With PBE0-D3(BJ), we obtain for gaseous GeMe3(NHiPr) a shortest Ge-C distance (centre to ligand) of 1.947 Å, a longest Ge-C distance (centre to ligand) of 1.957 Å, a Ge-N distance (centre to ligand) of 1.841 Å, an intrinsic atomic orbital charge on the central Ge of 1.12 e and a Bader charge on the central Ge of 1.77 e. With ωB97X-D3(BJ), we obtain for gaseous GeCp2 (name: bis(cyclopentadienyl)germanium) a shortest Ge-C distance (center to ligand) of 2.299 Å, a longest Ge-C distance (center to ligand) of 2.788 Å and a Cp-Ge-Cp angle of 151 degrees. Calculations on gaseous GeMe3(NEt2) with PBE0-D3(BJ) yield a shortest Ge-C distance (centre to ligand) of 1.947 Å, a longest Ge-C distance (centre to ligand) of 1.957 Å, a Ge-N distance (centre to ligand) of 1.843 Å, an intrinsic atomic orbital charge on the central Ge of 1.10 e and a Bader charge on the central Ge of 1.76 e. Calculations on gaseous GeMe(CF3)⁻ (doublet, anion of: methyl(trifluoromethyl)germanium) with ωB97X-D3(BJ) yield a shortest Ge-C distance (center to ligand) of 2.038 Å, a longest Ge-C distance (center to ligand) of 2.088 Å and a C-Ge-C angle of 91 degrees. Calculations on gaseous Ge(allyl)Cl3⁺ (doublet, cation of: (allyl)trichlorogermane) with ωB97X-D3(BJ) yield a shortest Ge-C distance (center to ligand) of 2.100 Å, a longest Ge-C distance (center to ligand) of 3.566 Å, a Ge-Cl distance (center to ligand) of 2.090 Å, a smallest Cl-Ge-Cl angle of 113 degrees, a largest Cl-Ge-Cl angle of 114 degrees and a smallest Cl-Ge-allyl angle of 86 degrees. With PBE0-D3(BJ), we obtain for gaseous GeMe3(vinyl) a shortest Ge-C distance (centre to ligand) of 1.942 Å, a longest Ge-C distance (centre to ligand) of 1.952 Å, an intrinsic atomic orbital charge on the central Ge of 1.01 e and a Bader charge on the central Ge of 1.62 e. Calculations on gaseous GeMe3(NC4H8) (NC4H8: pyrrolidino) with PBE0-D3(BJ) yield a shortest Ge-C distance (centre to ligand) of 1.944 Å, a longest Ge-C distance (centre to ligand) of 1.956 Å, a Ge-N distance (centre to ligand) of 1.848 Å, an intrinsic atomic orbital charge on the central Ge of 1.11 e and a Bader charge on the central Ge of 1.75 e. With ωB97X-D3(BJ), we obtain for gaseous GeCp(OH) (name: (cyclopentadienyl)(hydroxo)germanium) a shortest Ge-C distance (center to ligand) of 2.220 Å, a longest Ge-C distance (center to ligand) of 2.926 Å, a Ge-O distance of 1.820 Å and a Cp-Ge-O angle of 120 degrees. Calculations on gaseous GeMe2Et⁺ (singlet, cation of: ethyldimethylgermanium) with ωB97X-D3(BJ) yield a shortest Ge-C distance (center to ligand) of 1.908 Å, a longest Ge-C distance (center to ligand) of 1.914 Å, a smallest C-Ge-C angle of 119 degrees and a largest C-Ge-C angle of 121 degrees. Calculations on gaseous GeMe3(CF3)⁺ (doublet, cation of: trimethyl(trifluoromethyl)germane) with ωB97X-D3(BJ) yield a shortest Ge-C distance (center to ligand) of 1.917 Å, a longest Ge-C distance (center to ligand) of 2.542 Å, a smallest C-Ge-C angle of 95 degrees and a largest C-Ge-C angle of 119 degrees.